Computed values

Crystal & System & Theory & Remark & Static sublimation energy (no vibrations) [kJ/mol] & Sublimation enthalpy at 298 K (estimated as the static energy minus 2RT) [kJ/mol] & D4 dispersion part of the static sublimation energy [kJ/mol] \\
\hline
sublimation Er2(C2H12B2N)6(s) → Er2(C2H12B2N)6(g) (C2H12B2N has SMILES [BH3-][N+]([BH3-])(C)C) & molecular crystal, space group Pna21, 4 formula units per primitive cell, an ordered model of a disordered crystal & r²SCAN-D4//rev-vdW-DF2 & the same calculation in rev-vdW-DF2 missed its lab check on differences between like compounds & 168.5 & 163.5 & 113.0 \\